Simulation summary

At the r2SCAN on r2SCAN+rVV10 geometries level, the adsorbed product of the step NMe2* → MeN=CH2* + H* (earlier: NMe2 is adsorbed alone) on bare Ru(0001) (coverage 0.99 per nm²) (remark: the product may have lower forms) shows a work function after adsorption of 4.47 eV.